CdGaAlS₄, atomically thin sheet; DFT (r2SCAN) (remark: doubtful); work function: 6.78 eV
NbWTe₄, atomically thin sheet; RPBE; work function: 4.87 eV
HfSeTe, atomically thin sheet; DFT (PBEsol); work function: 4.83 eV
ReMoO6, sheet; DFT (PBEsol) (remark: doubtful); work function: 6.53 eV
TaTe2, sheet; DFT (r2SCAN); work function: 4.46 eV
TiWTe₄, atomically thin sheet; DFT (PBE); work function: 4.88 eV
GeIn₂Te₄, atomically thin sheet; DFT (PBE); work function: 5.16 eV
SnVSe₄, atomically thin sheet; DFT (PBEsol); work function: 5.42 eV
Nb₂VTaS₈, atomically thin sheet; WC; work function: 5.51 eV
VAsI, sheet; DFT (PBE) (remark: doubtful); work function: 4.46 eV
VCl₃, atomically thin sheet; DFT (PBE); work function: 5.84 eV
FeRuCS, atomically thin sheet; DFT (PBEsol); work function: 5.11 eV
ordered TiCl₁.₅Br₁.₅, atomically thin sheet; DFT (LDA) (remark: doubtful); work function: 5.23 eV
ordered Ta₀.₇₅Nb₀.₂₅Se₂, atomically thin sheet; hybrid DFT (HSE06) (remark: doubtful: this k-mesh is coarse for a metal); work function: 4.97 eV
ZrSeTe, sheet; WC (remark: doubtful); work function: 4.87 eV
VHfSe₂Te₂, atomically thin sheet, on the lattice of HfTaSe2Te2; DFT (PBE) (remark: doubtful); work function: 5.10 eV
MoTaS₂Se₂, atomically thin sheet, +0.5% biaxial strain in its plane; DFT (PBEsol); work function: 5.66 eV
C, atomically thin sheet, +1% biaxial strain in its plane; hybrid DFT (HSE06) (remark: doubtful); work function: 4.36 eV
SnHgSe2, sheet; DFT (PBEsol) (remark: doubtful); work function: 4.68 eV
ReWS₂Te₂, atomically thin sheet; DFT (LDA) (remark: doubtful); work function: 3.87 eV
HfPbNP, atomically thin sheet; DFT (r2SCAN) (remark: doubtful); work function: 4.71 eV
HfWTe₄, atomically thin sheet; DFT (PBEsol); work function: 5.07 eV
NbTe₂, atomically thin sheet, on the lattice of VTe2; DFT (PBEsol); work function: 4.61 eV
YF, atomically thin sheet; DFT (LDA); work function: 3.33 eV